Calculated properties

| crystal | symmetry | system | method | remark | result |
|---|---|---|---|---|---|
| hydroxylated rutile SnO2(110), with 4.7 terminal OH and 4.7 bridging OH per nm² | - | reaction O-Sn(OMe)3* + H2O → O-Sn(OH)(OMe)2* + MeOH (co-reactant's ligand exchange; following O-H* + Sn(OMe)4 → O-Sn(OMe)3* + MeOH; the grafted Sn is bonded to one O and one OH of the surface), 1.29 nm² cell | rev-vdW-DF2//r2SCAN+rVV10 | r2SCAN+rVV10 missed its lab check on barriers; a barrierless path may exist; a lower path may exist; sensitive to the slab's thickness; the starting surface has a lower form | activation energy from the adsorbed state 0.35 eV; energy of the activated complex with the isolated reactants taken as zero -0.32 eV; reverse barrier from the adsorbed products 0.13 eV; overall barrier height including desorption, max(E_j − E_i) over all states i and later states j 0.75 eV |
| α-cristobalite SiO2(101) slab bearing 4.9 single silanols (≡Si-OH) per square nanometer of surface | - | band of the symmetric C-H stretch of CH2 bonded to C and O (3 modes per cell) at the reacting site after the step O-H* + Hf(OEt)4 → O-Hf(OEt)3* + EtOH, 1.6 nm² cell | r2SCAN+rVV10 | such values missed their lab check in r2SCAN+rVV10; the product may have lower forms | ω_harm (intensity-weighted mean) 2982 cm-1; anharmonic frequency (Morse estimate) 2847 cm-1; ω_harm (D in place of H) 2166 cm-1 |
| AlH(CH3)2* → Al(CH3)2* + H* on Ru-precovered, Al-terminated RuAl(100) (22.3 Ru/nm²) | - | 1.07 nm² cell | harmonic transition-state theory on optB88-vdW//rev-vdW-DF2 | the same calculation in rev-vdW-DF2 missed its lab check on clean surfaces' barriers; the layer has a lower arrangement that the search missed; the program warned about an electronic state; the layer is metastable | log10 γ at 300 °C, γ = reaction probability per gas-surface collision 0.0 |
| gaseous SiF4(PMe3) | - | name: tetrafluoro(trimethylphosphine)silicon | binary-encounter-Bethe (BEB) theory on G0W0 levels//ωB97X-D3(BJ) | not checked against measurements | total electron impact ionisation cross-section at 100 eV 18.8 Å²; total electron impact ionisation cross-section at 200 eV 15.9 Å²; total electron impact ionisation cross-section at 500 eV 9.82 Å²; total electron impact ionisation cross-section at 1000 eV 6.08 Å² |
| thermal ALD of CuAl on Al/Cu-terminated η2-CuAl(001) (axes b < c < a) from Cu(acac)2, then Al(CH3CH(CH2)CH3)3 | - | doses: 10 Pa for 2 s then 100 Pa for 10 s, with 5 s purges, acac: acetylacetonate | a mean-field microkinetic model on r2SCAN+rVV10//rev-vdW-DF2 (worse than guessing on published processes) | this model missed its lab check; growth from the precursor alone may be false; the precursor already loosens a ligand as it lands; the model has no sink for the precursor's carbon, so any that stays limits growth; saturation is unsure, as dense layers rebuild the surface; no growth of CuAl, with solid Al2O3 favoured; that may be false, as this functional puts deposition too far uphill; the co-reactant alone keeps depositing its own metal | net per-cycle Al growth at 100 °C 0.00 atoms/nm²; net per-cycle Cu growth at 100 °C 0.00 atoms/nm²; net per-cycle Al growth at 200 °C 0.00 atoms/nm²; net per-cycle Cu growth at 200 °C 0.00 atoms/nm² |
| β-gallium oxide | - | vacancy-Zr pair (Va_{O}–Zr_{Ga}), on the Ga site with 6 O neighbours at a mean 2.00 Å and the O site with 4 Ga neighbours at a mean 2.01 Å, net spin 1 μB at charge +2 and 0 μB at charge +1, in a metastable form at charge +2 and +1 | hybrid DFT (HSE06) | one charge is never the lowest (negative U); the pair isn't bound at some charges | mass-weighted displacement ΔQ between charge states +2 and +1 3.55 amu^½ Å; maximum atomic displacement between charge states +2 and +1 0.32 Å |
| Mo(cyclo[C(CH2)CHCHCHCHCH])(PhMe) adsorbed on Mo(110) precovered with 9.1 O per nm² | - | 1.75 nm² cell | optB88-vdW//rev-vdW-DF2 | the same calculation in rev-vdW-DF2 missed its lab check on clean surfaces | E_form (ref. Mo(s), CH4(g), H2(g)) 12.53 eV |
| Ge(001) 2×1 surface without co-adsorbates | - | reaction F* + H* → HF(g) (recombinative desorption) at facing atoms of two dimer rows (Ge-F and Ge-H), 2.56 nm² cell | r2SCAN+rVV10 | this method missed its lab check on barriers | E_act 1.79 eV; reverse barrier from the adsorbed products 0.79 eV |
| interstitial H in amorphous In-Ti oxide (In:Ti = 5:1) | - | charge -1, as a hydroxyl whose O is bonded to Ti at 2.12 Å, In at 2.17 Å, In at 2.20 Å, with the next O 1.46 Å from H | DFT (r2SCAN) | a learned potential made the glass; this method's wavenumbers just missed their lab check | O-H stretching mode frequency (harmonic) 2696 cm-1; oxygen–hydrogen bond length 1.013 Å; Bader charge of the hydrogen atom 0.61 e |
| SiH3SiH2 adsorbed on Rh(211) precovered with 1.7 acac per nm² | - | 1.78 nm² cell, acac: acetylacetonate | r2SCAN+rVV10//rev-vdW-DF2 | the same calculation in rev-vdW-DF2 missed its lab check on clean surfaces; the slab's lower magnetic state isn't used | E_form using SiH4 gas and H2 gas as references -1.89 eV |
| ZrAl3 | I4/mmm | cleavage on the (001) plane, D023 structure, cut between atomic planes 2.14 Å apart, with 1 Al per cell outermost on one side and 2 Al per cell on the other | DFT (r2SCAN) | r2SCAN probably overstates the clean faces' magnetism | rigid-body separation energy E_sep at a crack opening of 0.15 Å 0.077 J/m²; rigid-body separation energy E_sep at a crack opening of 0.3 Å 0.272 J/m²; rigid-body separation energy E_sep at a crack opening of 0.45 Å 0.540 J/m²; rigid-body separation energy E_sep at a crack opening of 0.6 Å 0.845 J/m²; rigid-body separation energy E_sep at a crack opening of 0.67 Å 0.992 J/m²; rigid-body separation energy E_sep at a crack opening of 0.8 Å 1.265 J/m² |
| elementary step SiI2OCH3(ad) → CH3O(ad) + SiI2(ad) on HfSi(210) terminated by Si atoms (axis order b < c < a) | - | - | harmonic transition-state theory on rev-vdW-DF2 | this method missed its lab check on barriers | log10(k_f/s⁻¹) at 200 °C 6.6; log10(k_f/s⁻¹) at 300 °C 7.8; log10(k_f/s⁻¹) at 400 °C 8.6; lg(k_rev/s⁻¹) at 300 °C, site-normalised, unit coverages 5.3 |